Calculations on TlSmSiSe4 (#11) with r2SCAN+rVV10 yield a formation enthalpy of -1.16 eV/atom.
Calculations on Ba7CuFe6F34 (#12) with r2SCAN+U yield a Ba 5p electron count per atom (filled states) of 6.0, a barycentre of the filled part of the Ba 5p band referenced to the valence band edge E_v of -9.45 eV, a Cu 3d electron count per atom (filled states) of 9.1, a barycentre of the filled part of the Cu 3d band referenced to the valence band edge E_v of -2.55 eV, a Fe 3d electron count per atom (filled states) of 5.5 and a barycentre of the filled part of the Fe 3d band referenced to the valence band edge E_v of -5.44 eV.
Calculations on Y2ScNi (#62) with r2SCAN yield an ε_2 at 3 eV excluding the intraband (Drude) term of 12 and an ε_2 at 5 eV excluding the intraband (Drude) term of 4.6.
With HSE06, we obtain for Fr2KSmF6 (Fm-3m) (remark: 4f levels left out) a calculated band gap of 8.17 eV.
Calculations on Ta15W (Pm-3m) with r2SCAN yield a Ta 5d electron count per atom (filled states) of 4.0, a barycentre of the filled part of the Ta 5d band referenced to the Fermi energy of -1.75 eV, a W 5d electron count per atom (filled states) of 5.0 and a barycentre of the filled part of the W 5d band referenced to the Fermi energy of -1.97 eV.
With r2SCAN+rVV10, we obtain for Gd3MnI3 (#11) a N(E_F) of 0.29 per eV per atom.
With r2SCAN+U+rVV10, we obtain for NaCrGe2Cl8 (#2) an electron effective mass along a direction 13° from [1−10] of 2.4 mₑ, an effective mass of electrons at an angle of 21° to the normal of the ab plane of 11 mₑ and an electron effective mass along a direction 19° from [11−1] of 20 mₑ.
Calculations on SrRh4As3 (#123) with r2SCAN yield an ε_2 at 3 eV excluding the intraband (Drude) term of 9.6 and an ε_2 at 5 eV excluding the intraband (Drude) term of 8.8.
With r2SCAN+rVV10, we obtain for Mg3GeTe4 (#121) an effective mass of conduction electrons within the a–b plane of 0.36 mₑ and an electron effective mass along c of 1.9 mₑ.
Calculations on NiCrAsO6 (#102) with r2SCAN+U yield a nearest-neighbour As–O distance of 1.82 Å, a nearest-neighbour Cr–O distance of 1.87 Å and a nearest-neighbour Ni–O distance of 1.94 Å.
Calculations on BaSi2O2N2 (#60) with r2SCAN yield an electron effective mass along c of 0.45 mₑ, an electron effective mass m_e* along the b direction of 0.45 mₑ and an electron effective mass m_e* along the a direction of 30 mₑ.
With r2SCAN, we obtain for La12AgIn3 (P4/mmm) a resistivity–mean free path product along the worst axis of 28.1 ×10⁻¹⁶ Ω m² and a degree of transport spin polarisation of -1 %.
Calculations on Sr3LaY3Te8 (#166) with r2SCAN+rVV10 yield a ⟨V_Bader⟩(Sr) of 20.2 Å3, a ⟨V_Bader⟩(La) of 23.7 Å3, a ⟨V_Bader⟩(Y) of 17.1 Å3 and a ⟨V_Bader⟩(Te) of 47.5 Å3.
With r2SCAN, we obtain for Y2Pt2Ga (#15) a rigidity modulus of 38.4 GPa, an E of 104 GPa, a Poisson ratio (ν) of 0.35, a ρ of 10.3 g/cc, a B of 114 GPa and an elastic anisotropy index Aᵁ of 0.69.
With HSE06, we obtain for C4H6ClN3O4 (#14) a calculated band gap of 4.11 eV.
Calculations on Tl2ZnGeTe4 (I-42m) with r2SCAN+rVV10 yield a rigidity modulus of 15.8 GPa, an E of 40.2 GPa, a Poisson ratio (ν) of 0.27, a ρ of 7.21 g/cc, a B of 28.5 GPa and an elastic anisotropy index Aᵁ of 0.29.